Computed values

* ZnO in the NaCl (B1) structure containing 4.17% manganese on the metal sites, stress-free, one quasi-random Zn46Mn2O48 cell: r2SCAN+rVV10 effective coordination number around Zn 6.0, mean bond distance of Zn to its bonded neighbours 2.128 Å, effective coordination number around Mn 6.0, mean bond distance of Mn to its bonded neighbours 2.172 Å, effective coordination number around O 6.0, mean bond distance of O to its bonded neighbours 2.130 Å
* layered hexagonal ZnO with Hf donors on 2.08% of the cation sublattice and compensating metal-site vacancies on 2.08% of it, flat layers imposed, stress-free, one quasi-random Zn46HfO48 cell: r2SCAN+rVV10 effective coordination number around Zn 4.3, mean bond distance of Zn to its bonded neighbours 2.014 Å, effective coordination number around Hf 4.9, mean bond distance of Hf to its bonded neighbours 2.009 Å, effective coordination number around O 4.2, mean bond distance of O to its bonded neighbours 2.014 Å
* ZnS in the NaCl (B1) structure containing 50% cadmium on the metal sites, stress-free, one quasi-random Zn24Cd24S48 cell: r2SCAN+rVV10 effective coordination number around Zn 4.1, mean bond distance of Zn to its bonded neighbours 2.411 Å, effective coordination number around Cd 5.5, mean bond distance of Cd to its bonded neighbours 2.679 Å, effective coordination number around S 4.5, mean bond distance of S to its bonded neighbours 2.524 Å
* Be-doped layered hexagonal ZnO (8.33% of cation sites, layers held flat), clamped to the wurtzite phase's (0001) plane at -2% biaxial strain, one quasi-random Zn44Be4O48 cell: r2SCAN+rVV10 effective coordination number around Zn 3.4, mean bond distance of Zn to its bonded neighbours 1.889 Å, effective coordination number around Be 3.0, mean bond distance of Be to its bonded neighbours 1.521 Å, effective coordination number around O 2.9, mean bond distance of O to its bonded neighbours 1.809 Å
* cubic rocksalt (B1) ZnO doped with gallium on 12.5% of the cation sites, charge-balanced by vacancies on 6.25% of the cation sites, stress-free, one quasi-random Zn39Ga6O48 cell: r2SCAN+rVV10 effective coordination number around Zn 5.7, mean bond distance of Zn to its bonded neighbours 2.109 Å, effective coordination number around Ga 5.8, mean bond distance of Ga to its bonded neighbours 2.004 Å, effective coordination number around O 5.4, mean bond distance of O to its bonded neighbours 2.092 Å
* cubic zinc-blende ZnO with 4.17% of the cations substituted by Li and 4.17% by Sc, stress-free, one quasi-random Zn44Li2Sc2O48 cell: r2SCAN+rVV10 effective coordination number around Zn 4.0, mean bond distance of Zn to its bonded neighbours 1.965 Å, effective coordination number around Sc 4.0, mean bond distance of Sc to its bonded neighbours 1.982 Å, effective coordination number around Li 3.9, mean bond distance of Li to its bonded neighbours 1.957 Å